First-principles data

formula  symmetry  theory  result
orthorhombic Fe$_{5}$Al$_{2}$Si  Fmmm  DFT (PBEsol)  density of states N(E) averaged over approximately E$_{F}$ ± 0.4 eV 0.760 states/eV per atom; maximum atom-resolved spin moment 2.107 μB
trigonal Zn$_{3}$Mn$_{3}$Se$_{2}$Te$_{4}$  P3m1  DFT (PBEsol)  volumetric mass density 5.268 g/cm3; nearest-neighbor distance averaged over all atoms 2.568 Å; a-axis length 4.202 Å; unit-cell edge length c 21.22 Å; mean Zn-site bond distance (CN = 4) 2.556 Å
trigonal BaYCu$_{2}$Ga$_{2}$  P$\bar{3}$m1  r2SCAN meta-GGA  ΔE$_{f}$ -0.44 eV per atom
tetragonal Rh$_{5}$GaAs  P4/mmm  DFT (PBEsol)  calculated bandgap 0.00 eV